We ran r²SCAN on yttrium silicide (YSi2) (C2/m) and found that its average first-shell bond length around the Si site is 2.346 Å.